Calculations on GaHfCo2 (P4/mmm, tetragonal) (+1.5% equibiaxial strain in (001)) with BLYP yield a density of states within about 0.2 eV of the Fermi level of 0.893 states/eV per atom and a mean Fermi velocity of 2.439 10⁵ m/s. With AM05, we obtain for NbCo2Cu (Fm-3m) a density of states within about 0.2 eV of the Fermi level of 0.378 states/eV per atom and a mean Fermi velocity of 3.499 10⁵ m/s.